Calculations on the band of the C-C stretch of CH bonded to two C and Ir (mixed with the bend of CH bonded to two C and Ir; the higher in wavenumber of 2 such; one mode per cell) at the reacting site after the step RuCp2 → Ru(C5H5)* + C5H5* on Ir(111), with a quarter layer of O in fcc hollows (2×2) (1.0 nm² cell) with rev-vdW-DF2 (remark: the product may have lower forms) yield a d_avg of the bonds involved in the stretching mode of 1.429 Å.
Calculations on the band of the O-H stretch of OH bonded to Hf (the higher in wavenumber of 2 such; one mode per cell) at the reacting site after the step Hf-O-H* + SiMe3(NMe2) → Hf-O-SiMe3* + HNMe2 (earlier: HfCl4 binds at O-H and loses Cl as HCl, then H2O replaces the grafted group's Cl with OH, releasing HCl (three times)) on Q³ α-cristobalite SiO2(101) surface (4.9 SiOH nm⁻²) (1.6 nm² cell) with rev-vdW-DF2 (remark: another conformer than in r2SCAN+rVV10; the product may have lower forms) yield a d_avg of the bonds involved in the stretching mode of 0.969 Å.
With r²SCAN+rVV10, we obtain for the band of the symmetric C-H stretch of CH3 bonded to O (3 modes per cell) at the reacting site after the step Si-H* + Hf(OMe)4 → Si-Hf(OMe)3* + MeOH on Si(100)-(2×1), with one H on each dimer atom (1.2 nm² cell) (remark: the product may have lower forms) a d_avg of the bonds involved in the stretching mode of 1.095 Å and a longitudinal interatomic force constant (Cartesian IFC) of the bond of 29.0 eV/Å².
Calculations on the band of the symmetric N-C stretch of CH3 bonded to N (4 modes per cell) at the reacting site after the step Hf(NMe2)4 → Hf(NMe2)3* + NMe2* on bare (0001)-oriented Ru (1.0 nm² cell) with rev-vdW-DF2 (remark: the product may have lower forms) yield a d_avg of the bonds involved in the stretching mode of 1.465 Å.
Calculations on the band of the O-H stretch of OH bonded to two Hf (2 modes per cell) at the reacting site before the step O-H* + MoO2Cl2 → O-MoO2Cl* + HCl on amorphous HfO2 surface with 6.7 OH groups per nm² (1.2 nm² cell) with DFT (PBEsol) (remark: one small patch, and a learned potential made the glass) yield a d_avg of the bonds involved in the stretching mode of 0.972 Å.
Calculations on the band of the Hf-O stretch of OH bonded to Hf and In (one mode per cell) at the reacting site before the step O-HfCl3* + H2O → O-HfCl2(OH)* + HCl (earlier: HfCl4 binds at O-H and loses Cl as HCl) on amorphous InGaZnO4 surface with 6.9 OH groups per nm² (1.2 nm² cell) with DFT (PBEsol) (remark: one small patch, and a learned potential made the glass; other bonds also changed, which the equation doesn't show) yield a d_avg of the bonds involved in the stretching mode of 1.981 Å.
With r²SCAN+rVV10, we obtain for the band of the antisymmetric Si-O stretch of O bonded to C and Si (mixed with the skeletal bend at Si bonded to C, N and two O; one mode per cell) at the reacting site after the step N-H* + Si(nPr)(OMe)3 → N-Si(nPr)(OMe)2* + MeOH on (0001) face of beta-Si3N4 carrying 6.0 NH2 sites and 6.0 NH sites per nm² (1.5 nm² cell) (remark: the product may have lower forms) a d_avg of the bonds involved in the stretching mode of 1.648 Å, a longitudinal interatomic force constant (Cartesian IFC) of the bond of 22.6 eV/Å² and a fraction of the band's vibrational character from the assigned motion of 40 %.
Calculations on the band of the antisymmetric C-H stretch of CH3 bonded to C (7 modes per cell) at the reacting site after the step Hf(NEtMe)4 → Hf(NEtMe)3* + NEtMe* on bare buckled-dimer Ge(100)-p(2×2) surface (1.3 nm² cell) with rev-vdW-DF2 (remark: the product may have lower forms) yield a d_avg of the bonds involved in the stretching mode of 1.102 Å.
With r²SCAN+rVV10, we obtain for the band of the antisymmetric Mo-O stretch of O bonded to three Mo and Si (the higher in wavenumber of 2 such; one mode per cell) at the reacting site after the step SiMe3(NMe2) → SiMe3* + NMe2* on Mo(110) with a (2×1) half-layer of O in threefold hollows (1.1 nm² cell) (remark: the product may have lower forms) a d_avg of the bonds involved in the stretching mode of 2.148 Å and a longitudinal interatomic force constant (Cartesian IFC) of the bond of 7.0 eV/Å².
With DFT (PBEsol), we obtain for the band of the Al-O stretch of OH bonded to two Al and Hf (one mode per cell) at the reacting site before the step O-H* + O-Hf(OH)3* → (O)2Hf(OH)2* + H2O (earlier: HfCl4 binds at O-H and loses Cl as HCl, then H2O replaces the grafted group's Cl with OH, releasing HCl (three times)) on hydroxyl-covered (0001) face of alpha-Al2O3 with 15.3 bridged OH groups/nm² (1.4 nm² cell) a d_avg of the bonds involved in the stretching mode of 1.855 Å.
With rev-vdW-DF2, we obtain for the band of the antisymmetric N-H stretch of weakly hydrogen-bonded NH2 bonded to Al (2 modes per cell) at the reacting site before the step N-H* + N-Hf(NH2)3* → (N)2Hf(NH2)2* + NH3 (earlier: HfCl4 binds at N-H and loses Cl as HCl, then NH3 replaces the grafted group's Cl with NH2, releasing HCl (three times)) on (NH2 + H)/AlN(10-10) at full coverage (one NH2 atop each surface Al, one H atop each surface N) (0.9 nm² cell) a d_avg of the bonds involved in the stretching mode of 1.022 Å.